First-principles data

We ran r²SCAN on Nb diffusion via vacancies in orthorhombic IrSi in Pnma (substitutional on the Ir site, paired with an Ir vacancy, b < a < c setting) (remark: not checked against measurements; an upper bound; activation energies built on it missed their lab check) and found that its migration barrier (along [010]) is 3.10 eV, its upper bound on the migration barrier (within the (001) plane) is 3.38 eV, its upper bound on the migration barrier (in all three dimensions) is 3.57 eV and its top of the highest hop in which the guest moves (above the lowest guest-vacancy pair) is 2.66 eV.
When the HF/H₃PO₄-driven Si-O bond-breaking step of Si(OH)₂-O within the strained SiO₂ model ring Si(OH)₂O(SiH₂O), in water (with 3 extra water molecules treated explicitly, 1 mol L⁻¹ preassembled etchant, via an associative pathway) is calculated with LC-ωPBE-D3(BJ)/SMD//B3LYP-D4 (remark: this method missed its lab check), the Gibbs energy of the reactant complex relative to the separated reactants (25 °C) is 12.7 kJ/mol, the Gibbs energy of the first transition state relative to the separated reactants (Si-F forms and H transfer, 25 °C) is 22.4 kJ/mol, the Gibbs energy of the intermediate relative to the separated reactants (adduct, 25 °C) is -20.1 kJ/mol and the Gibbs energy of the product complex relative to the separated reactants (25 °C) is -93.9 kJ/mol.
When (CH3)3CNH2 adsorbed on Rh(111) precovered with 6.0 Cl per nm² (1.01 nm² cell) is calculated with rev-vdW-DF2, the shortest bond from adsorbate N to surface Rh is 2.21 Å, the longest C-C bond length within the adsorbate is 1.54 Å and the C-N bond length within the adsorbate is 1.52 Å.
We ran PBEsol on the band of the C-H stretch of CH3 bonded to N (the 3rd highest in wavenumber of 6 such; one mode per cell) at the reacting site after the step Hf(NMe2)4 → Hf(NMe2)3* + NMe2* on clean AlN(101̄0) (supercell cross-section 0.9 nm²) (remark: the product may have lower forms) and found that its harmonic wavenumber is 3008 cm-1.